Simulation summary

compound; symmetry; system; method; remark; result; experiment
rutile TiO2 with 1 Y for Ti and 1 Sb for Ti in 8 formula units; -; lowest arrangement found, stress-free, space group C2, the ideal rutile cell's axes a ≤ b; DFT-LDA; "not checked against measurements; functionals disagree on whether it's polar; undoped rutile TiO2 comes out much too soft; includes local shifts around the defects"; "avg. Ti polar shift ∥ a 0.003 angstrom; polar displacement parallel to b averaged over titanium sites 0.003 angstrom; average c-axis polar displacement of titanium atoms 0.000 angstrom"; -
a-SiO₂ slab with 4.1 surface OH per nm²; -; "reaction C3H9Si* + H2 → C3H10Si + H* at a full inhibitor layer of (diethylamino)trimethylsilane (bound by SiMe3(NEt2) + H* → SiC3H9* + C4H11N; 2.8 per nm²), 1.45 nm² supercell, gas pressure 10 Pa"; transition-state theory on r2SCAN+rVV10; "this method missed its lab check on layers' densities and losses; one patch of a glass that a learned potential made; the loss may only thin the layer; the slab has a lower form"; "log10 of the site-normalised net rate (s⁻¹) at 150 °C, parallel reactions not considered -26.8; log10 of the site-normalised net rate (s⁻¹) at 250 °C, parallel reactions not considered -21.1; log10 of the site-normalised net rate (s⁻¹) at 350 °C, parallel reactions not considered -17.3; log10 of the site-normalised net rate (s⁻¹) at 450 °C, parallel reactions not considered -14.5"; -
freestanding 1T-HfS₂ monolayer with one Al adatom; -; -; hybrid DFT (HSE06); "depends on the cell's size; not checked against measurements"; E_form (neutral, fcc Al reference) 1.38 eV; -
trigonal yttrium oxide fluoride; -; arsenic substituting for fluorine (AsF); hybrid DFT (HSE06); -; "d_min(As–O), q = +4 1.77 angstrom; arsenic displacement from the lattice site in the +4 charge state 0.38 angstrom; d_min(As–O), q = +2 1.85 angstrom; arsenic displacement from the lattice site in the +2 charge state 0.38 angstrom; d_min(As–O), q = +1 1.90 angstrom; arsenic displacement from the lattice site in the +1 charge state 1.86 angstrom"; -
lone Rh adatom at a B-type step edge on the Rh(111) surface; -; -; transition-state theory on PBEsol; the same calculation in r2SCAN+rVV10 missed its lab check on barriers; "terrace hopping rate per path at 25 °C 9.8e+08 s⁻¹; terrace hopping rate per path at 100 °C 4.6e+09 s⁻¹; terrace hopping rate per path at 250 °C 2.7e+10 s⁻¹; terrace hopping rate per path at 400 °C 7.1e+10 s⁻¹"; -
gas-phase reaction GaH3(SMe2) → GaH3 + Me2S; -; -; a collision-limit estimate on ωB97M-V//PBE0-D3(BJ); not checked against measurements; "upper limit of log10 k∞ (k∞ in s⁻¹) at 200 °C 8.9; upper limit of log10 k∞ (k∞ in s⁻¹) at 300 °C 10.2; upper limit of log10 k∞ (k∞ in s⁻¹) at 400 °C 11.1"; -
an adlayer of PF3 on Si-terminated NiSi2(111); -; 1.15 nm² cell; RPBE//rev-vdW-DF2; not checked against measurements; "average adsorption energy per adsorbate at a coverage of 1.7 nm⁻² (negative if bound) 0.38 eV; average adsorption energy per adsorbate at a coverage of 2.6 nm⁻² (negative if bound) 0.35 eV"; -
gaseous W(CO)2(NH3)⁺; -; quartet, cation of: amminedicarbonyltungsten; ωB97X-D3(BJ); -; "shortest central atom–ligand distance d(W–C) 1.970 angstrom; center-to-ligand d_max(W–C) 2.035 angstrom; distance between the tungsten and nitrogen atoms 2.267 angstrom; ∠C–W–C 85 deg; C-W-N bond angle (min.) 105 deg; widest angle at tungsten between W–C and W–N bonds 170 deg"; -
cleavage of the Si–Ge bond by aqueous HF₂⁻ in the SiH₂F-GeH₃ cluster model of SiGe; -; extra explicit waters: 3, etchant: 1 M, mechanism: associative; r2SCAN-D4/SMD//B3LYP-D4; "this method missed its lab check; ωB97M-V's barriers for Ge and SiGe are far above those from measured etch rates"; "Δ‡G at 25 °C (greatest increase from the reactants or any preceding local minimum) 45.3 kJ/mol; decadic logarithm of the Eyring–Polanyi rate per bond in s⁻¹ at 25 °C with etchant at 1 mol dm⁻³ 4.9"; -
ZrSiO4; I41/amd; F on O's site; DD-RSH-CAM; this method missed its lab check; "most positive thermodynamically stable charge state 1 e; q_min (lowest stable charge state) -1 e"; -
substitutional fluorine impurity (F_O) in an amorphous oxide of In and Ga in the atomic ratio 1:1; -; on O site, pre-defect bond distances to Ga/In/In = 1.83/2.09/2.10 Å; DFT (r2SCAN); "a learned potential made the glass; not checked against measurements; one site in one model"; "energy of the oxygen vacancy filling reaction with half a molecule of F₂ (defect charge 0 unfilled and +1 filled, Fermi level at the conduction band minimum, negative if favoured) -4.84 eV; energy of the oxygen vacancy filling reaction with half a molecule of F₂ (defect charge +2 unfilled and +1 filled, Fermi level at the conduction band minimum, negative if favoured) -3.81 eV"; -
Hf₃Nb₂Ga₃; No. 193; r2SCAN-relaxed structure; r2SCAN+SOC + Boltzmann transport with a constant mean free path; "the same calculation in r2SCAN missed its lab check; a component's sign depends on the scattering that is assumed"; "ordinary Hall coefficient R_0 at 295 K in a weak field parallel to a (negative for electron-like carriers) -9.10 ×10⁻¹⁰ m³/C; low-field ordinary R_H (295 K, H ∥ c) -4.99 ×10⁻¹⁰ m³/C; ordinary Hall coefficient R_0 in the weak-field limit at 295 K, averaged over directions (negative for electron-like carriers) -7.73 ×10⁻¹⁰ m³/C"; -
O_Ir defect 4.4 Å below the Ir(111) surface; -; O does not stay on-site when relaxed; RPBE on rescaled rev-vdW-DF2 geometries; the same calculation in rev-vdW-DF2 missed its lab check on pure metals; O_Ir defect formation energy with chemical potentials from gas-phase H₂O minus H₂ for O and the elemental solid for Ir 4.43 eV; -
wurtzite zinc monoxide; No. 186; antimony substituting for zinc (SbZn), charge state +3; hybrid DFT (HSE06); -; "smallest eigenvalue of the on-site force-constant matrix of Sb 36.6 eV/Å²; Sb self-force constant in the principal direction of intermediate stiffness 43.1 eV/Å²; on-site force constant of Sb along the stiffest direction 43.1 eV/Å²"; -
CaCu5-type LaCu₅; -; -; RPBE; -; "lattice parameter a 5.2605 angstrom; unit cell dimension c 4.1639 angstrom"; a = 5.169 Å (CaCu5 type)
sphalerite (zinc monosulfide); -; vacancy-hydrogen pair (V_Zn–Hᵢ), most stable configuration of each charge state; DD-r2SCAN; not checked against measurements; "ΔV_rel (q = -1, E_F = E_V) -4.6 Å^3; trace of the relaxation volume tensor for q = -1, E_F at the CBM -14.5 Å^3; ∂E^f/∂ε_biax, (001) plane, tensile ε > 0, q = -1, E_F = VBM 18 meV/%; dE_f/dε for uniaxial stress ∥ [110] (ε > 0 in tension, q = -1, E_F = E_VBM, min. over orientations) 2 meV/%; strain coefficient of the formation energy (tension positive) for uniaxial loading along [110] with free lateral relaxation, most positive over orientations, charge -1, Fermi level at E_V 17 meV/%"; -
cyclo-CCCH(O)CHCHCH adsorption structure on Mo(321); -; -; r2SCAN+rVV10//rev-vdW-DF2; the same calculation in rev-vdW-DF2 missed its lab check; formation energy E_f with respect to gaseous H₂O, CH₄ and H₂ 4.85 eV; -
SiH₃F on the Si-terminated C49-TiSi₂(021) surface (a < c < b); -; -; detailed balance with unit sticking on optB88-vdW//rev-vdW-DF2; the same calculation in rev-vdW-DF2 missed its lab check on binding energies; "log₁₀ of the desorption rate coefficient in s⁻¹ at 200 °C 12.4; log₁₀ of the desorption rate coefficient in s⁻¹ at 300 °C 12.9; log₁₀ of the desorption rate coefficient in s⁻¹ at 400 °C 13.2"; -
zinc-blende SiGe; F-43m; N on Si's site, an ordered alloy, net spin 1 μB at charge 0 and 0 μB at charge -1, in a metastable form at charge -1; HISS; "the same atoms are lower as another defect; such barriers missed their lab check, and real ones can be far lower"; "classical electron-capture energy barrier from the crossing of the configuration-coordinate curves, initial charge 0 0.17 eV; Marcus electron-capture barrier, q = 0 0.16 eV"; -
Al[N(CH₃)₂]2Br adsorbate on the Al-terminated Al₃Ti(110) slab; -; -; rev-vdW-DF2; this method missed its lab check on binding energies; "Gibbs free energy change on adsorption (harmonic) at 200 °C and 10 Pa -1.28 eV; Gibbs free energy change on adsorption (harmonic) at 300 °C and 10 Pa -0.96 eV; Gibbs free energy change on adsorption (harmonic) at 400 °C and 10 Pa -0.64 eV"; -
sublimation Ti2(C3H9NSi)2(C5H4Me)2Cl2(s) → Ti2(C3H9NSi)2(C5H4Me)2Cl2(g) (C3H9NSi has SMILES C[Si](C)(C)[N-2]); -; molecular solid, P4̄21c, 4 f.u. per primitive cell; r2SCAN+rVV10//rev-vdW-DF2; the same calculation in rev-vdW-DF2 missed its lab check on differences between like compounds; "ΔE_sub (static, no vibrations) 147.4 kJ/mol; approximate solid-to-gas enthalpy change at 298 K (static energy change − 2RT) 142.4 kJ/mol"; -
gas-phase reaction Zn(iPr-amd)(C2H5) → Zn(C2H5) + iPr-amd; -; iPr-amd: N,N'-diisopropylacetamidinate; rev-vdW-DF2//PBE0-D3(BJ); not checked against measurements; enthalpy of reaction at 298 K 324.1 kJ/mol; -
Si dangling bond (three Si back-bonds) near the interface of SiO₂ on Si₀.₇₅Ge₀.₂₅(001) coherently strained to Si; -; 0.8 Å into the Si0.75Ge0.25 from interface 2, total charge 0, reaction: Si-H + HF → Si-F + H2; r2SCAN+rVV10; "one path at one site in one model; not checked against measurements"; "ΔE_IS relative to a lone neutral passivated DB and HF gas -0.19 eV; ΔE_TS relative to a lone neutral passivated DB and HF gas 1.23 eV; energy of the final configuration relative to an isolated uncharged passivated centre and one HF molecule in vacuum -0.54 eV; ΔE(∞), reactants and products each at infinite separation -0.99 eV"; -
Si(100)-(2×1), with one F on each dimer atom; -; "etch step (*Ge)2(*GeF)SiF + HF(g) → (*Ge)(*GeF)SiF2 + *GeH (HF breaking the Si-Ge back bond; Ge in place of three of the site's Si neighbours), 1.18 nm² cell"; RPBE//r2SCAN+rVV10; r2SCAN+rVV10 missed its lab check on barriers; "E_a (from the adsorbed state) 1.43 eV; ΔE_TS vs. isolated reactants 1.44 eV; reverse activation barrier 1.63 eV"; -